Computed values

Si(100)-2×1 slab with the dangling bond of every dimer atom saturated by one H, reaction Si-H* + B(OiPr)3 → Si-B(OiPr)2* + iPrOH (ligand exchange on a hydrogen-ended surface), calculated in a cell of 1.18 square nanometers / transition-state theory on rev-vdW-DF2//r2SCAN+rVV10 (remark: not checked against measurements) / log10 of the rate constant (s⁻¹) for reaction from the adsorbed state at 100 °C: -14.1 / log10 of the rate constant (s⁻¹) for reaction from the adsorbed state at 200 °C: -8.4 / log10 of the rate constant (s⁻¹) for reaction from the adsorbed state at 300 °C: -4.7 / log10 of the rate constant (s⁻¹) for reaction from the adsorbed state at 400 °C: -2.0
amorphous SiO2 with 4.1 OH per nm², etch step (*O)2SiF2 + H2O(g) + H2O(g) → (*O)SiF2(OH) + *OH + H2O(g) (H2O breaking the Si-O back bond, with a second H2O as the proton's relay; once the site has reacted with 1 HF), at the Si that starts bonded to F at 1.57, F at 1.58, O at 1.60 and O at 1.61 Å, whose 1.61 Å bond breaks, 1.45 nm² cell / transition-state theory on r2SCAN+rVV10 (remark: this method missed its lab check on barriers; a higher saddle may lie on the way; one patch of a glass that a learned potential made; one site of one small amorphous model; the surface is metastable, as it has a lower form) / log10 of the rate constant in s⁻¹ for reaction from the adsorbed state at 25 °C: -3.0 / log10 of the rate constant in s⁻¹ for reaction from the adsorbed state at 250 °C: 2.8
H/Si₀.₅Ge₀.₅(100)-(2×1) at a coverage of one H on each dimer atom, etch step (*Ge)2(*GeH)Si(OH) + H2O(g) → (*Ge)2Si(OH)2 + *GeH2 (H2O breaking the Si-Ge dimer bond), at the Si atom initially bonded to one O (1.66 Å) and three Ge (2.39, 2.39, 2.46 Å), 2.46 Å bond cleaved, 1.22 nm² surface cell / transition-state theory on r2SCAN+rVV10 (remark: this method missed its lab check on barriers; one random arrangement of the alloy) / log10 of the rate constant in s⁻¹ for reaction from the adsorbed state at 25 °C: -8.4 / log10 of the rate constant in s⁻¹ for reaction from the adsorbed state at 250 °C: 0.2 / log10 of the rate constant in s⁻¹ for reaction from the adsorbed state at 600 °C: 4.8
(0001) surface of β-Si₃N₄ covered with NH₂ (6.0 nm⁻²) and NH (6.0 nm⁻²), reaction N-H* + Ti(OMe)4 → N-Ti(OMe)3* + MeOH (first ligand exchange), calculated in a cell of 1.50 square nanometers / transition-state theory on HSE06-D3(BJ)//r2SCAN+rVV10 with a ωB97M-V cluster correction (remark: r2SCAN+rVV10 missed its lab check on barriers; the products lie above the transition state) / log10 of the rate constant (s⁻¹) for reaction from the adsorbed state at 100 °C: 4.6 / log10 of the rate constant (s⁻¹) for reaction from the adsorbed state at 200 °C: 6.4 / log10 of the rate constant (s⁻¹) for reaction from the adsorbed state at 300 °C: 7.6 / log10 of the rate constant (s⁻¹) for reaction from the adsorbed state at 400 °C: 8.5